Within PBEsol, monoclinic LaBa3O4 [C2/m, No. 12] is found to have a mean density of states in a window of roughly ±0.4 eV centred on E_F of 0.231 states/eV per atom.
orthorhombic Zn3Sc2Si [Fmmm, No. 69] was studied in r2SCAN, where its mean density of states in a window of roughly ±0.4 eV centred on E_F equals 0.519 states/eV per atom.